{"compound": "CaO6SrZr2", "space_group": "Pmm2", "method": "MACE-MPA-0 (machine-learned potential)", "VRH shear modulus G [GPa]": 45.16, "aggregate Young's modulus Y (VRH) [GPa]": 120.4}